PBEsol on r2SCAN+rVV10 geometries run on Pbcn HfO2 (011) slab in vacuum (8 cation layers), orientation given for a 4.9 × 5.7 × 5.2 Å bulk cell, each surface carrying 2 adsorbed H2O per 38 Å² (remark: not checked against measurements) finished: E_form from bulk monoclinic P21/c and free molecular H2O at 0 K = 230.5 meV per cation, energy of the uncleaved crystal above the bulk monoclinic phase (space group P21/c) = 133.1 meV per cation